We ran BEEF-vdW on orthorhombic Ba<sub>2</sub>Au<sub>4</sub>ZnGaIn<sub>2</sub> [C222] (under biaxial strain of +2% in the (001) plane) (remark: doubtful) and found that its mean density of states in a window of roughly ±0.2 eV centred on E<sub>F</sub> is 0.562 states/eV per atom.
When tetragonal SrPdZnGa<sub>2</sub> [I-4m2] is calculated with DFT-r2SCAN, the mean density of states in a window of roughly ±0.2 eV centred on E<sub>F</sub> is 0.446 states/eV per atom, the isotropically averaged Drude plasma energy is 5.225 eV, the Drude ħω_p (ab-plane component) is 5.212 eV, the bare c-axis plasma frequency ω<sub>p</sub>,c is 5.253 eV, the directionally averaged resistivity–mean free path product is 14.22 10⁻¹⁶ Ω m² and the resistivity–mean free path product in the basal plane is 13.44 10⁻¹⁶ Ω m².